First-principles data

According to r2SCAN+rVV10, Fm-3m SnTe(110) on Fd-3m Ge(110), fit 2 has a work of separation of 0.889 J/m², a shortest distance across of 2.70 Å and an interface dipole of -0.458 eV.
According to r2SCAN+rVV10, rhombohedral cadmium chloride (0001) on β-KBiS₂ (112̄0) has a work of separation of 0.201 J/m², a shortest distance across of 3.15 Å and an interface dipole of 0.0389 eV.